Crystal; Space group; System; Method; Remark; Vacuum work function [eV]
tetragonal Ta5Mo4(1 1 0) slab; I4/mmm; slab thickness = 6.8 Å; HSE06 hybrid DFT; doubtful: the k-mesh, or the interpolation on it, may be too coarse; 4.8